## CaO(100) with a MoB(001) overlayer, lattice match 2
r²SCAN+rVV10 with HSE06 band edges results
remark: this method failed a lab check: a barrier's change between two metals on one substrate
Schottky barrier to the conduction band: 3.01 eV
Schottky barrier to the valence band: 2.30 eV

## SrSnO3(101) with a LaZn(100) overlayer, lattice match 2
r²SCAN+rVV10 with HSE06 band edges results
remark: this method failed a lab check: a barrier's change between two metals on one substrate
Schottky barrier to the conduction band: 0.0419 eV
Schottky barrier to the valence band: 3.53 eV

## P63/mmc Ti(10-11) on F-43m ZnSe(110)
r²SCAN+rVV10 with HSE06 band edges results
remark: this method failed a lab check: a barrier's change between two metals on one substrate
Schottky barrier to the conduction band: 0.327 eV
Schottky barrier to the valence band: 2.01 eV

## TiGe2 deposited on InAs(001)
r²SCAN with HSE06 band edges results
remark: this method failed a lab check: a barrier's change between two contacts on one III–V crystal; this method failed a lab check: a barrier's change between two nitrides or other such compounds on Si or Ge
Schottky barrier to the conduction band: -0.552 eV
Schottky barrier to the valence band: 0.801 eV

## AlGaN2(010) [wurtzite (10-10)] with a Ti2C(111) overlayer
r²SCAN+rVV10 with HSE06 band edges results
remark: this method failed a lab check: a barrier's change between two metals on one substrate
Schottky barrier to the conduction band: 1.85 eV
Schottky barrier to the valence band: 2.54 eV

## BAs(110) with a Ti6O(10-10) overlayer
r²SCAN+rVV10 with HSE06 band edges results
remark: this method failed a lab check: a barrier's change between two metals on one substrate
Schottky barrier to the conduction band: 1.18 eV
Schottky barrier to the valence band: 0.573 eV

## Sn on Si(001)
r²SCAN with HSE06 band edges results
Schottky barrier to the conduction band: 0.658 eV
Schottky barrier to the valence band: 0.461 eV
lab value: Sn on Si: Schottky barrier for electrons 0.58 eV (100 to 200 K, n-type, polycrystalline contact, (111) and (100) faces, C-V)

## cubic LaAlO3(100) with a MnGa(110) overlayer
r²SCAN+rVV10 with HSE06 band edges results
remark: this method failed a lab check: a barrier's change between two metals on one substrate
Schottky barrier to the conduction band: 0.862 eV
Schottky barrier to the valence band: 4.01 eV